Computed values

Formula	Case	Functional	Remark	Result
bare, unpassivated (110) RuAl	surface Al atom (bonded to 6 Ru and Al, and to 2 F of the adsorbate; 0.2 Å above the adsorbate-free surface's top heavy atom) beside reacted WF6 (split into F4W (on Al and Ru) and 2 × F (on Al and Ru)), coverage 1.00 per nm²	PBEsol ΔSCF on r2SCAN+rVV10 geometries	its lab check passed, but had no case like this; its calibration, in a metal, may not carry over; other products may be lower	binding energy of the Al 2p3/2 photoemission line (zero at the Fermi level, calibrated using one measured line) 72.94 eV
amorphous Al$_2$O$_3$ surface with F at an areal density of 7.2 atoms/nm²	surface Al atom (bonded to F and 3 O, and to F of the adsorbate; 1.3 Å below the adsorbate-free surface's top heavy atom) beside reacted XeF2 (split into Xe (with no bond to the surface) and 2 × F (on Al)), coverage 0.90 per nm²	PBEsol ΔSCF on r2SCAN+rVV10 geometries	its lab check passed, but had no case like this; one small patch, and a learned potential made the glass; the surface is metastable, as it has a lower form; its calibration, in a metal, may not carry over; other products may be lower	E$_B$(Al 2p3/2) (adsorbate-free surface E$_{vac}$ = 0, calibrated to one experimental line) 81.26 eV
clean Al(111)	surface Al atom (bonded to 10 Al, and to Mo of the adsorbate; 2.2 Å below the adsorbate-free surface's top heavy atom) beside the adsorbed product of the step MoO2Cl* → MoO2* + Cl* (earlier: MoO2Cl2 dissociates at its bond to Cl), coverage 0.91 per nm²	r2SCAN ΔSCF on r2SCAN+rVV10 geometries	its lab check passed, but had no case like this; the product may have lower forms	binding energy of the Al 2p3/2 photoemission line (zero at the Fermi level, calibrated using one measured line) 72.52 eV; Al 2p3/2 BE shift from the substrate signal -0.13 eV; initial-state part of BE(Al 2p3/2) − BE(substrate Al 2p3/2) -0.19 eV; final-state term of ΔE$_B$(Al 2p3/2) relative to the substrate peak 0.06 eV
silanol-terminated SiO$_2$ (α-cristobalite, (101) face) with 4.9 single ≡Si–OH sites per nm²	Al atom (in AlCl3HHfO2; bonded to 2 O, and to 2 O of the surface) of the adsorbed product of the step Al-O-H* + HfCl4 → Al-O-HfCl3* + HCl (earlier: AlMe3 monomer binds at O-H and loses Me as CH4, then H2O replaces the grafted group's Me with OH, releasing CH4 (twice)), coverage 0.61 per nm²	PBEsol ΔSCF on r2SCAN+rVV10 geometries	its lab check passed, but had no case like this; its calibration, in a metal, may not carry over; the product may have lower forms	E$_B$(Al 2p3/2) (adsorbate-free surface E$_{vac}$ = 0, calibrated to one experimental line) 80.06 eV